Computed values

Task: estimate the DFT-PBEsol result for Si_B⁰ in BLaMn2Si2 (P4/mmm, tetragonal) (calculated in a cell of 24 atoms).
Answer: mean density of states in a window of roughly ±0.4 eV centred on E_F 0.646 states/eV per atom, spin polarisation of the electronic states near the Fermi level -10.10 %, total spin magnetic moment of the cell 2.807 Bohr magnetons and max. atomic spin moment m_s 0.478 Bohr magnetons

Q: What does r²SCAN+SOC give for Ru substituting for Zr in Al4Zr2C5 (R-3m) (1 in 8)?
A: The mean density of states in a window of roughly ±0.4 eV centred on E_F is 0.207 states/eV per atom.

Q: What does DFT-PBEsol give for the AsCrPd(10-10) surface (P-62m, hexagonal) (11.2 Å thick)?
A: The ⟨d_NN⟩ is 2.455 angstrom, the film thickness t from the outermost nuclear positions is 9.418 angstrom and the shortest interatomic distance is 2.377 angstrom.

Q: What does DFT (r2SCAN) give for LaNi14Y3 (R3m, rhombohedral)?
A: The magnetic moment per atom is 0.19 μB per atom.

Q: What does DFT (r2SCAN) give for BrCaCl2Cs2I (Cmcm, orthorhombic)?
A: The formation energy per atom is -2.35 eV atom⁻¹.

Task: estimate the hybrid DFT (HSE06) result for Ba2CaSr (F-43m, cubic) (remark: doubtful: it includes the strain energy of another functional's geometry).
Answer: formation energy per atom 0.02 eV atom⁻¹

Task: estimate the hybrid DFT (HSE06) result for Cd2Mg5Te8Zn (Amm2, orthorhombic).
Answer: cell volume per atom 33.4 Å^3/atom

Task: estimate the DFT (r2SCAN) result for Fe3TaV2 (P4/mmm, tetragonal).
Answer: mean density of states in a window of roughly ±0.4 eV centred on E_F 0.888 states/eV per atom

Q: What does DFT (r2SCAN) give for Zr3IrRhAuZn3 (P3)?
A: The mean density of states in a window of roughly ±0.4 eV centred on E_F is 0.582 states/eV per atom.

Task: estimate the DFT-PBEsol result for Ni_Cu⁰ (site 3 of 3) in CoCu4Ni3 (Cmm2, orthorhombic) (calculated in a cell of 32 atoms).
Answer: mean density of states in a window of roughly ±0.4 eV centred on E_F 1.102 states/eV per atom, spin polarisation of the electronic states near the Fermi level -51.77 %, total spin magnetic moment of the cell 11.29 Bohr magnetons and max. atomic spin moment m_s 1.626 Bohr magnetons

Task: estimate the optPBE-vdW result for Ge_Ti (site 2 of 5) in HfN4O6Ti5 (Cm, monoclinic) (1/15 substitution) (remark: doubtful: it includes the strain energy of another functional's geometry).
Answer: ΔE_sub 4.86 eV

Q: What does DFT-PBEsol give for FeGe4NiY2 (Amm2, orthorhombic)?
A: The min. optical phonon freq. at Γ (imag. as negative) is 41.27 cm-1.